Simulation summary

Q: What does r2SCAN+rVV10 give for the reaction O-SiMe2Cl* + NH3 → O-SiMe2(NH2)* + HCl (co-reactant's ligand exchange; following O-H* + SiMe2Cl2 → O-SiMe2Cl* + HCl; the grafted Si is bonded to one O of the surface) on OH-terminated α-cristobalite SiO₂(101) with 4.9 OH nm⁻² as single silanols (lateral cell size 1.63 nm²)?
A: The zero-point correction to the activation barrier (from the adsorbed state) is 0.05 eV, the zero-point correction to the transition-state energy (relative to the separated reactants) is 0.16 eV, the zero-point correction to the adsorption energy before reaction is 0.11 eV and the zero-point correction to the reaction energy (from the separated reactants to the separated products) is -0.06 eV.